Simulation summary

Compound; System; Method; Remark; Result
the reaction cyclo[C(CHCH3)CHCHCHCHCH]* → cyclo[C(CHCH2)CHCHCHCHCH]* + H* on Ru(10-11); -; rev-vdW-DF2; this method missed its lab check; forward activation barrier from the adsorbed reactant 0.36 eV
reaction Mo((CH3)3CN)(N(CH3)2)2* → Mo(N(CH3)2)2* + (CH3)3CN* on Mo(321); -; RPBE//rev-vdW-DF2; -; forward activation barrier from the adsorbed reactant 0.27 eV
reaction Rh(EtCp)(cod)* → Rh(EtCp)* + cod* on Rh(111); cod: 1,5-cyclooctadiene; optB88-vdW//rev-vdW-DF2; "the same calculation in rev-vdW-DF2 missed its lab check; DFT didn't follow the whole path"; "forward activation barrier from the adsorbed reactant 1.46 eV; apparent activation energy relative to the gas-phase reactant -0.16 eV"